- GeSb2Se4, nanosheet, uniaxial strain εyy = -2%, y in-plane and ⊥ shortest lattice vector: HSEsol (remark: doubtful) E_vac − E_VBM 5.02 eV
- GeSb2Te4, sheet, -1% biaxial strain in its plane: PBE (remark: doubtful) E_vac − E_VBM 4.48 eV
- BiSbS3, sheet: PBE (remark: doubtful) E_vac − E_VBM 6.18 eV
- CdI2, nanosheet: PBE0@PBE E_vac − E_VBM 7.44 eV
- GaBCO, sheet, on the lattice of AlBCO: r2SCAN (remark: doubtful) E_vac − E_VBM 6.56 eV
- HfS2Se2Zr, nanosheet: optB88-vdW (remark: doubtful) E_vac − E_VBM 6.10 eV
- Hf2S3Se4Sn2Te, nanosheet: PBEsol E_vac − E_VBM 5.90 eV
- SSe5Sn3, nanosheet: revTPSS (remark: doubtful) E_vac − E_VBM 6.28 eV
- MnI2, sheet: r2SCAN (remark: not the ground state) E_vac − E_VBM 5.66 eV
- PtSe8SnZr2, nanosheet, uniaxial Δa/a0 = +1.6%, with a the shortest lattice vector: PBE E_vac − E_VBM 5.45 eV
- As2Se3, nanosheet, uniaxial strain εyy = +2.4%, y in-plane and ⊥ shortest lattice vector: r2SCAN E_vac − E_VBM 5.35 eV
- GaS, nanosheet, strained +4.8% along both in-plane axes: PBEsol+D3(BJ) E_vac − E_VBM 6.04 eV
- ordered GaSe0.5S0.5, nanosheet, strained +4% along both in-plane axes: PBE+D3 (remark: doubtful) E_vac − E_VBM 5.63 eV
- Sb2SeTe2, sheet, -3% biaxial strain in its plane: PBE+D3 (remark: doubtful) E_vac − E_VBM 5.20 eV
- Bi2SeTe2, nanosheet: HSE06 E_vac − E_VBM 5.89 eV
- Ti2S2SeTe, sheet, on the lattice of Zr2S2SeTe: r2SCAN (remark: doubtful) E_vac − E_VBM 5.31 eV
- HfO2, nanosheet: optB88-vdW E_vac − E_VBM 8.29 eV
- ordered BiBr1.5I1.5, nanosheet, ΔL/L0 = +4.8% along the in-plane direction orthogonal to a shortest lattice vector, other dimensions clamped: PW91 (remark: doubtful) E_vac − E_VBM 6.87 eV
- Ge2SbScSe5, nanosheet, strained -1% along both in-plane axes: PBEsol (remark: doubtful) E_vac − E_VBM 4.70 eV
- BP, nanosheet: PBE E_vac − E_VBM 5.13 eV
- ordered Ge0.5Sn0.5Se2, nanosheet: PBE E_vac − E_VBM 5.81 eV
- PbSe, nanosheet, at the lattice parameters of SnSe: PW91 (remark: doubtful: a control may not isolate what it is meant to, or may not be quite as described) E_vac − E_VBM 4.30 eV
- BiSbTe3, nanosheet: LDA E_vac − E_VBM 5.33 eV
- SnS2, sheet, +4% biaxial strain in its plane: PBE E_vac − E_VBM 6.97 eV